First-principles data

crystal & space group & theory & remark & transverse speed of sound in a polycrystal [km/s] & elastic Debye temperature [K] \\
\hline
ordered KSn₂Se₀.₅S₃.₅ & P1, No. 1 & PET-MAD-S 1.6 (machine-learned potential) & - & 1.620 & 172.8 \\
Co2 Cu7 Pt3 & Cmmm, No. 65 & MACE-MPA-0 (machine-learned potential) & - & 2.278 & 324.3 \\
Co2 Ni1 Ti6 W3 & Cmmm, No. 65 & EAM (force field) & - & 2.663 & 355.5 \\
Cd2 Hg2 S3 Se3 Zn2 & Cm, No. 8 & PET-MAD-S 1.6 (machine-learned potential) & - & 1.770 & 202.0 \\
Co6 Cu1 Ir2 Ru6 & Cm, No. 8 & PET-OMat-S (machine-learned potential) & not the ground state & 3.245 & 459.4 \\
Nb5MoC6 & P-62m & SevenNet-l3i5 (machine-learned potential) & - & 4.285 & 626.4 \\
BaSr2Mg3O6 & C2 & rigid-ion Morse (force field) & - & 2.373 & 314.2 \\
Co2PtNi2 & I4/mmm & GGA-PBEsol & - & 2.966 & 437.3 \\
Zr8Ga4BC3 & R-3m & GGA-PBEsol & - & 3.165 & 410.7 \\
ordered LaCoGe₀.₅Si₀.₅ & P4mm, No. 99 & GGA-PBEsol & - & 2.152 & 265.5 \\
N3 O3 Y8 & C222, No. 21 & MACE-MPA-0 (machine-learned potential) & - & 3.618 & 466.6 \\
Co6Ga4SnGe3 & C2 & PET-OMat-S (machine-learned potential) & - & 2.494 & 345.7 \\